Neutral V_Zr (8-fold site) in hexagonal Zr₅Sb₃ (space group #193) (Zr-rich case, periodic cell with 32 atoms) was studied in LDA (remark: doubtful: it includes the strain energy of another functional's geometry), where its formation energy E_f equals 1.55 eV.
Within PBEsol, neutral V_As (next to 4 Al and 2 Ga) in triclinic Al₆GaP₃As₄ (space group #2) (28-site supercell, all Δμ = 0 relative to the elemental phases) is found to have a formation energy E_f of 0.62 eV.
Neutral Fᵢ in rhombohedral Sc₄C₂F (space group #166) (28-site supercell, all Δμ = 0 relative to the elemental phases) was studied in PBEsol (remark: doubtful: the cells may differ in a second way, such as a distortion that only some of them made, so their differences needn't come from the stated change), where its formation energy E_f equals -5.89 eV.
A neutral H interstitial in GeSi4C2 (space group Cm) (42-atom cell, from the pure elements) was studied in HSE06 (remark: doubtful: it includes the strain energy of another functional's geometry), where its formation energy E_f equals 0.44 eV.
A neutral Au vacancy in La5Ru2Au (space group Fmmm) (32-atom cell, from the pure elements) was studied in PET-OMat-S (machine-learned potential), where its formation energy E_f equals 2.25 eV.
Within PBEsol, neutral V_Al (site 2 of 2) in monoclinic ordered Ga₀.₄Al₀.₆As (space group #5) (40-site supercell, all Δμ = 0 relative to the elemental phases) (remark: doubtful) is found to have a formation energy E_f of 3.90 eV.
Neutral V_Ga (8-fold site) in hexagonal Ga₄Mg₆Ba (space group #187) (33-site supercell, all Δμ = 0 relative to the elemental phases) was studied in r2SCAN+SOC (remark: doubtful: it includes the strain energy of another functional's geometry), where its formation energy E_f equals 1.21 eV.
Within HSE06, a neutral Sn vacancy in La5Ag2Sn (space group I4/mcm) (32-atom cell, from the pure elements) (remark: doubtful: it includes the strain energy of another functional's geometry) is found to have a formation energy E_f of 3.27 eV.
Within HSE06, a neutral N-on-Li antisite (next to 4 Li, 4 N and 2 V) in Li7VN4 (space group P42/nmc) (48-atom cell, from the pure elements) (remark: doubtful: it includes the strain energy of another functional's geometry) is found to have a formation energy E_f of 3.65 eV.
Within GAM, neutral V_Ni (site 2 of 2) in rhombohedral Ni₂ScAsO₆ (space group #146) (40-site supercell, all Δμ = 0 relative to the elemental phases) (remark: doubtful: it includes the strain energy of another functional's geometry) is found to have a formation energy E_f of 0.75 eV.
Within r²SCAN, neutral Hfᵢ in trigonal Pt₂HfO₆ (space group #162) (27-site supercell, all Δμ = 0 relative to the elemental phases) (remark: doubtful) is found to have a formation energy E_f of -2.66 eV.
Neutral V_Hf (next to 6 S) in trigonal NbHf₂S₃Te₃ (space group #156) (36-site supercell, all Δμ = 0 relative to the elemental phases) was studied in MACE-MPA-0 (machine-learned potential) (remark: doubtful: it includes the strain energy of another functional's geometry), where its formation energy E_f equals 7.40 eV.
Neutral Nᵢ in monoclinic Rh₃W (space group #12) (Rh-rich case, periodic cell with 32 atoms) was studied in LDA (remark: doubtful: it includes the strain energy of another functional's geometry), where its formation energy E_f equals 0.06 eV.
Neutral Se_Pt (site 2 of 2) in trigonal Pt₄SnSe₁₀ (space group #164) (45-site supercell, all Δμ = 0 relative to the elemental phases) was studied in r2SCAN+D3(BJ), where its formation energy E_f equals 1.96 eV.
Neutral Hf_Sc in tetragonal Pt₆HfSc (space group #123) (32-site supercell, all Δμ = 0 relative to the elemental phases) was studied in MACE-MPA-0 (machine-learned potential), where its formation energy E_f equals -0.19 eV.
Neutral V_Bi in tetragonal Bi₂TmO₄Cl (space group #123) (32-site supercell, all Δμ = 0 relative to the elemental phases) was studied in PBEsol, where its formation energy E_f equals 5.64 eV.
Neutral Ru_Sc in tetragonal SnPtRuSc (space group #119) (32-site supercell, all Δμ = 0 relative to the elemental phases) was studied in MS1 (remark: doubtful: it includes the strain energy of another functional's geometry), where its formation energy E_f equals 3.19 eV.
Within PET-OMat-S+D3(BJ) (machine-learned potential), a neutral P vacancy (next to 4 Ga) in In3Ga5P2Sb6 (space group Pmm2) (32-atom cell, from the pure elements) is found to have a formation energy E_f of 1.97 eV.
Within r2SCAN+rVV10, neutral V_B in tetragonal Ag₂BaBSe₄ (space group #121) (32-site supercell, all Δμ = 0 relative to the elemental phases) is found to have a formation energy E_f of 2.53 eV.
Neutral V_Mg (site 3 of 3) in tetragonal ordered MgIn₀.₈Ga₀.₂ (space group #123) (40-site supercell, all Δμ = 0 relative to the elemental phases) was studied in r2SCAN+D3(BJ)-ATM (remark: doubtful: it includes the strain energy of another functional's geometry), where its formation energy E_f equals 0.70 eV.
Neutral Ti_Ir in hexagonal Ga₃Ir₂Ti₃ (space group #189) (24-site supercell, all Δμ = 0 relative to the elemental phases) was studied in r2SCAN+SOC (remark: doubtful: it includes the strain energy of another functional's geometry), where its formation energy E_f equals 2.94 eV.
Neutral Mo_Nb in tetragonal CuMoNb₂ (space group #123) (32-site supercell, all Δμ = 0 relative to the elemental phases) was studied in r²SCAN, where its formation energy E_f equals 0.45 eV.
Within LDA, a neutral Mo vacancy (next to 6 Al and 8 Mo) in Mo4Al3 (space group I4/mmm) (35-atom cell, Al-rich) (remark: doubtful: it includes the strain energy of another functional's geometry) is found to have a formation energy E_f of 3.00 eV.
A neutral Sc-on-Al antisite in MgScAlO4 (space group Imma) (28-atom cell, from the pure elements) was studied in r²SCAN, where its formation energy E_f equals -0.91 eV.
Within HSE06, neutral Zn_Zr in hexagonal Zn₄AuZr (space group #191) (36-site supercell, all Δμ = 0 relative to the elemental phases) (remark: doubtful: it includes the strain energy of another functional's geometry) is found to have a formation energy E_f of 1.81 eV.
Neutral Si_Co in tetragonal CoRuSr₂Si₂ (space group #115) (24-site supercell, all Δμ = 0 relative to the elemental phases) was studied in OFR2 (remark: doubtful: it includes the strain energy of another functional's geometry), where its formation energy E_f equals 1.28 eV.
A neutral Ti-on-Ir antisite in ScTiIrNi (space group F-43m) (32-atom cell, from the pure elements) was studied in MACE-MPA-0 (machine-learned potential), where its formation energy E_f equals 2.67 eV.
A neutral Li interstitial in TlMnSbI6 (space group P312) (27-atom cell, from the pure elements) was studied in SOGGA (remark: doubtful: it includes the strain energy of another functional's geometry), where its formation energy E_f equals -0.78 eV.
A neutral Sn-on-Bi antisite in PbBi2SnO6 (space group R-3) (40-atom cell, from the pure elements) was studied in r²SCAN (remark: doubtful: the cells may differ in a second way, such as a distortion that only some of them made, so their differences needn't come from the stated change), where its formation energy E_f equals -0.07 eV.
Within r2SCAN+rVV10+SOC, neutral V_S (site 1 of 3) in triclinic Sn₂PbS₃ (space group #2) (36-site supercell, all Δμ = 0 relative to the elemental phases) (remark: doubtful: it includes the strain energy of another functional's geometry) is found to have a formation energy E_f of 2.32 eV.
Neutral Baᵢ in monoclinic SrBaGeO₄ (space group #11) (28-site supercell, all Δμ = 0 relative to the elemental phases) was studied in r²SCAN, where its formation energy E_f equals 1.03 eV.
Neutral V_Cu in orthorhombic CuAu (space group #51) (Cu-rich case, periodic cell with 32 atoms) was studied in PBEsol, where its formation energy E_f equals 0.71 eV.